Computed values

gaseous IrH(CO)3⁻, doublet, anion of: tricarbonylhydridoiridium
functional: ωB97X-D3(BJ)
Ir Hirshfeld charge: -0.25 e
H Hirshfeld charge: -0.10 e
min. signed Hirshfeld charge on one CO ligand: -0.23 e
most positive stockholder (Hirshfeld) charge on a single carbon monoxide ligand: -0.18 e
integrated spin density on the Ir atom (Hirshfeld partitioning): 0.16
integrated spin density on the H atom (Hirshfeld partitioning): 0.01

gaseous IrOI, name: iodooxoiridium
functional: ωB97X-D3(BJ)
remark: a ground state's spin is unsure
Ir Hirshfeld charge: 0.21 e
O Hirshfeld charge: -0.18 e
I Hirshfeld charge: -0.03 e

gaseous IrCp(C2H4)2⁻, doublet, anion of: (cyclopentadienyl)bis(ethylene)iridium
functional: ωB97X-D3(BJ)
remark: the ion is at best metastable
Ir Hirshfeld charge: 0.16 e
Hirshfeld (stockholder) charge of coordinated cyclopentadienyl: -0.49 e
least positive Hirshfeld charge on one ethylene ligand: -0.34 e
most positive Hirshfeld charge on one ethylene ligand: -0.33 e
integrated spin density on the Ir atom (Hirshfeld partitioning): 0.53
Hirshfeld spin population on the Cp ligand: 0.28

gaseous Ir(C2H4)2⁺, singlet, cation of: bis(ethylene)iridium
functional: ωB97X-D3(BJ)
remark: a ground state's spin is unsure; the ion may have a lower form
Ir Hirshfeld charge: 0.50 e
Hirshfeld charge on each ethylene ligand: 0.25 e

gaseous Ir(hfac)(C2H4)2⁺, doublet, cation of: bis(ethylene)(hexafluoroacetylacetonato)iridium
functional: ωB97X-D3(BJ)
Ir Hirshfeld charge: 0.50 e
Hirshfeld charge on the hexafluoroacetylacetonato ligand: 0.02 e
Hirshfeld charge on each ethylene ligand: 0.24 e
integrated spin density on the Ir atom (Hirshfeld partitioning): 0.93
Hirshfeld spin population on the hexafluoroacetylacetonato ligand: 0.04
Hirshfeld spin population on each ethylene ligand: 0.02

gaseous IrOF4⁻, triplet, anion of: tetrafluorooxoiridium
functional: ωB97X-D3(BJ)
Ir Hirshfeld charge: 0.57 e
O Hirshfeld charge: -0.24 e
Hirshfeld charge on each F atom: -0.33 e
integrated spin density on the Ir atom (Hirshfeld partitioning): 1.07
integrated spin density on the O atom (Hirshfeld partitioning): 0.75
Hirshfeld spin population on each F atom: 0.04

gaseous Ir(thd)(CO)2, name: dicarbonyl(2,2,6,6-tetramethyl-3,5-heptanedionato)iridium
functional: ωB97X-D3(BJ)
Ir Hirshfeld charge: 0.09 e
Hirshfeld charge on the 2,2,6,6-tetramethyl-3,5-heptanedionato ligand: -0.10 e
Hirshfeld charge on each CO ligand: 0.00 e

gaseous IrCl(OH)⁻, triplet, anion of: chloro(hydroxo)iridium
functional: ωB97X-D3(BJ)
Ir Hirshfeld charge: -0.27 e
Cl Hirshfeld charge: -0.41 e
Hirshfeld partial charge of the OH fragment: -0.32 e
integrated spin density on the Ir atom (Hirshfeld partitioning): 1.73
integrated spin density on the Cl atom (Hirshfeld partitioning): 0.13
Hirshfeld spin population of the OH ligand: 0.14